Computed values

Si-N bond scission by aqueous HF in Si(NHSiH3)2(NH2)-NHSiH3 (a model cluster for Si3N4) (3 further explicit waters, etchant at 1 mol/L, associative path) was studied in LC-ωPBE-D3(BJ)/SMD//B3LYP-D4 (remark: this method missed its lab check; the change with temperature is unreliable; probably overstates the barrier, as another protonated group would leave first; ωB97M-V's Si-N barriers are far below those from measured etch rates), where its log10(k_Eyring/s⁻¹) per bond at 80 °C with 1 mol/L etchant equals 2.4.